Within HSE06+D3, SrIn2SbAs [P-3m1] is found to have a theoretical band gap of 0.14 eV.
Li2Al [Immm] was studied in DFT (r2SCAN), where its total magnetic moment per atom equals 0.00 Bohr magnetons per atom.